Computed values

Q: What does r2SCAN give for silica (SiO2) (space group P1, No. 1)?
A: The lattice constant a is 4.918 Å, the lattice constant b is 7.088 Å and the lattice constant c is 7.094 Å.

Q: What does PBEsol give for the (110) AgLiMg2 surface (space group Fm-3m, No. 225) (7.1 Å thick layer)?
A: The density of states within about 0.2 eV of the Fermi level is 0.519 states/eV per atom.

Q: What does PET-OMAD-S (machine-learned potential) give for a (010)-oriented surface of tungsten diphosphide (WP2) (space group Cmc21, No. 36) (11.2 Å thick layer)?
A: The surface energy is 1.44 J/m2.

In the lab, bulk Bi2PbSe4 (R-3m) shows a band gap of 0.32 eV.
Q: What does rev-vdW-DF2 give for a 2D slab of Bi2PbSe4 (space group R-3m, No. 166) (2-layer slab)?
A: The calculated band gap is 0.47 eV.

Task: estimate the MACE-MPA-0 (machine-learned potential) result for Mn3Sn (space group P63/mmc, No. 194).
Answer: volume 13.9 Å³/atom

Q: What does PET-OMat-S (machine-learned potential) give for BiLa2Sb (space group R-3m, No. 166)?
A: The shear modulus (Hill average) is 24.35 GPa, the Young's modulus (Hill average) is 62.40 GPa, the elastic constant C11 is 78.56 GPa, the elastic constant C12 is 26.26 GPa, the elastic constant C13 is 38.01 GPa and the elastic constant C33 is 66.60 GPa.

Q: What does r2SCAN give for substitutional tin on the phosphorus site (Sn(P)) (site 2 of 5) in Al4As3Ga4P5 (space group Cm, No. 8) (1-in-10 replacement)?
A: The lattice constant a is 26.03 Å, the lattice constant b is 3.938 Å, the lattice constant c is 6.830 Å, the mean distance from the doped site to its 4 nearest neighbours is 2.580 Å and the change in volume per atom is 2.356 %.

Q: What does vdW-DF give for Bi substituting for Sn in CaLa2SnO6 (space group R-3) (1 in 4)?
A: The net spin moment of the cell is 0.925 μB and the largest spin moment on one atom is 0.160 μB.

Task: estimate the PET-OMat-S (machine-learned potential) result for HfN3Ti2 (space group I4/mmm, No. 139).
Answer: formation energy -1.78 eV/atom

Task: estimate the PET-MAD-S 1.6 (machine-learned potential) result for AsPSe3Y4 (space group P-6m2, No. 187).
Answer: highest zone-centre vibration of the computed cell 248.1 cm⁻¹

Experiment gives HfO2 (phase not stated) an electron affinity of 2.5 eV.
Task: estimate the PBEsol result for the (001) anatase hafnium oxide surface (7.8 Å thick layer).
Answer: electron affinity 2.27 eV

Q: What does r²SCAN+rVV10 give for a sheet of GaTe (space group R3m) (3 layers) (remark: doubtful)?
A: The electron affinity is 4.12 eV.

Task: estimate the LAK result for β-tin nitride (remark: doubtful).
Answer: hole mass (harmonic mean over directions) 2.567 m_e

Q: What does r2SCAN give for a neutral P-on-Al antisite in GaAlP2 (space group P3m1) (36-atom cell, from the pure elements)?
A: The formation energy is 3.42 eV.

Q: What does PBEsol+D3(BJ) give for a (110)-oriented surface of gold (Au) (4.3 Å thick layer)?
A: The density of states within about 0.2 eV of the Fermi level is 0.330 states/eV per atom.

Task: estimate the HSE06 result for the (010) surface of Ge2Sc2SeTe4 (space group Cm) (8.6 Å film).
Answer: calculated band gap 1.60 eV

Task: estimate the PBE result for the neutral aluminum vacancy (V(Al)) in AlGaN2 (space group P3m1, No. 156) (periodic cell with 36 atoms).
Answer: mean outward shift of the defect site's first shell of neighbours 0.242 Å and largest shift of a host atom 0.258 Å

Q: What does LDA give for K substituting for Cs in CsLaSi4 (space group C2221) (25% K)?
A: The density of states within about 0.4 eV of the Fermi level is 0.314 states/eV per atom.

Task: estimate the PBE result for a (11-20)-oriented surface of strontium subnitride (Sr2N) (space group R-3m, No. 166) (3.9 Å thick layer).
Answer: mean distance to the nearest neighbour 2.364 Å, distance between the film's outermost nuclei 2.103 Å and shortest distance between two atoms 2.364 Å

Q: What does PBEsol give for the (11-20) surface of LaCoO3 (space group R-3c) (10.8 Å film)?
A: The surface energy is 1.26 J/m2.

Q: What does r2SCAN give for the (010) AuPdSn8 surface (space group C222, No. 21) (5.8 Å thick layer)?
A: The work function is 4.27 eV.

Q: What does PBE give for the (111) GeMn3 surface (space group Pm-3m, No. 221) (10.4 Å thick layer)?
A: The magnetic moment is 1.35 μB/atom.

Q: What does revTPSS give for F2N2RbRe (space group C2/c, No. 15) (remark: doubtful: it includes the strain energy of another functional's geometry)?
A: The formation energy is -0.95 eV/atom.

Q: What does r²SCAN+D4 give for As2Ga5P3 (space group R3m, No. 160)?
A: The electron effective mass is 0.09 m_e.